Simulation summary

Formula & Space group & Theory & Wavelength of the dip in reflectivity [nm] & Reflectance at the local minimum of the reflection spectrum [%] \\
\hline
Sn$_3$Ir$_2$NiSc$_3$ & P-62m, No. 189 & r2SCAN & 530 & 45 \\
SnAu$_3$Y$_2$ & Pmm2, No. 25 & r2SCAN & 680 & 50 \\
YAu2In & P63/mmc & r2SCAN & 440 & 44 \\
Mg$_2$SbSe & R-3m, No. 166 & r2SCAN & 410 & 21 \\